Calculated properties

According to rev-vdW-DF2, Ru(CH3C(CH)C(CH2)CH3)(CO)3 adsorbed on Ru(0001) has a r_max(C–O), adsorbate-internal bonds of 1.24 angstrom.